cluster of 6 Mn atoms on TiN(111) where the next N layer is replaced in full by NH, energetically best mounded or standing shape
functional: r²SCAN+rVV10
remark: an idealized termination
d_min(Mn-Mn) in the cluster: 2.49 Å
shortest distance to a surface N atom: 2.07 Å
Q_Bader of the cluster: 3.09 e
cluster net spin magnetic moment from Hirshfeld analysis: 0.7 μB
adhesion energy of the cluster to the support, without cluster relaxation energy (positive = attractive): 7.15 eV

Mn_5 cluster on the clean distorted cubic TaN(100) surface, energetically best mounded or standing shape
functional: DFT (PBEsol)
remark: a soft, vacancy-free slab, unlike the real crystal
d_min(Mn-Mn) in the cluster: 2.37 Å
shortest distance to a surface N atom: 1.91 Å
Q_Bader of the cluster: 0.60 e
cluster net spin magnetic moment from Hirshfeld analysis: 9.1 μB
adhesion energy of the cluster to the support, without cluster relaxation energy (positive = attractive): 9.48 eV

Mn_5 on single-layer WSe2, energetically best mounded or standing shape
functional: r²SCAN+rVV10
d_min(Mn-Mn) in the cluster: 2.59 Å
shortest distance to a surface Se atom: 2.51 Å
Q_Bader of the cluster: 1.11 e
cluster net spin magnetic moment from Hirshfeld analysis: 3.4 μB
adhesion energy of the cluster to the support, without cluster relaxation energy (positive = attractive): 1.88 eV

Mn_3 adsorbed on a 2D h-BN monolayer, most stable isomer lying flat on the surface
functional: r²SCAN+rVV10
d_min(Mn-Mn) in the cluster: 2.78 Å
shortest distance to a surface N atom: 3.09 Å
Q_Bader of the cluster: 0.13 e
cluster net spin magnetic moment from Hirshfeld analysis: 14.7 μB
adhesion energy of the cluster to the support, without cluster relaxation energy (positive = attractive): 0.59 eV

5-atom Mn cluster on the Cu(111) surface, most stable isomer lying flat on the surface
functional: r²SCAN+rVV10
d_min(Mn-Mn) in the cluster: 2.68 Å
shortest distance to a surface Cu atom: 2.42 Å
Q_Bader of the cluster: 1.78 e
cluster net spin magnetic moment from Hirshfeld analysis: 4.8 μB
adhesion energy of the cluster to the support, without cluster relaxation energy (positive = attractive): 9.95 eV

Mn_6 on graphene, energetically best mounded or standing shape
functional: r²SCAN+rVV10
d_min(Mn-Mn) in the cluster: 2.59 Å
shortest distance to a surface C atom: 2.31 Å
Q_Bader of the cluster: 1.48 e
cluster net spin magnetic moment from Hirshfeld analysis: 3.0 μB
adhesion energy of the cluster to the support, without cluster relaxation energy (positive = attractive): 2.32 eV